Within DFT-r2SCAN, an O atom (bonded to 1 In and 2 Ga; 2.76 Å from the defect) at an O vacancy holding one H (charge -1; as H on metal; the missing O was bonded to 3 In; nearest metals In at 1.6 Å, In at 2.1 Å, In at 2.2 Å, Ga at 2.9 Å and Ga at 3.5 Å) in non-crystalline InGaZnO4 formed by cooling at 3 kelvin per picosecond (remark: not checked against measurements; a learned potential made the glass; metals trap two of the electrons, and in HSE06 such forms are almost never as stable as charge +1; without the cell's charged background, about 0.2 eV higher per unit of positive charge; with the core hole its sign may differ) is found to have an initial-state O 1s core-level shift (CLS) from the mean O binding energy in the defect-free film of -0.32 eV and a ΔE_B(O 1s, initial state) with respect to the same site in the defect-free cell of -0.12 eV.

Within PBEsol (partly with r2SCAN force constants) + T-matrix and Boltzmann transport, Ge on Al's site in alpha-Al2O3 (R-3c) (charge -1, no free-carrier scattering, 1e20 defects/cm³, averaged over directions) (remark: the same calculation in r2SCAN missed its lab check on dopants that give free carriers; the defect's scattering is probably a little low) is found to have a lattice thermal conductivity κ_L at room temperature including only the force-constant perturbation of the defect of 29.7 W/m-K.

Within a mean-field microkinetic model on optB88-vdW//rev-vdW-DF2 (worse than guessing on published processes), thermal Mo ALD (Mo(N(CH3)2)4 + H2) on Mo(110) (doses: 10 Pa for 2 s then 100 Pa for 10 s, with 5 s purges) (remark: this model missed its lab check; the model has no sink for the precursor's carbon, so any that stays limits growth; saturation is unsure, as dense layers rebuild the surface; no growth of Mo, with solid C favoured; that may be false, as this functional puts deposition too far uphill) is found to have a net Mo deposition per ALD cycle at 100 °C of 0.00 atoms/nm², a net Mo deposition per ALD cycle at 200 °C of 0.00 atoms/nm² and a net Mo deposition per ALD cycle at 300 °C of 0.00 atoms/nm².

Ag at the Σ7 (111) twist grain boundary in fcc Cu (segregant areal density 0.86 nm^-2) was studied in DFT-PBEsol (remark: the same calculation in r2SCAN missed its lab check), where its min. E_seg, E(most stable segregation site) − E(most stable site in bulk Cu) equals -0.16 eV.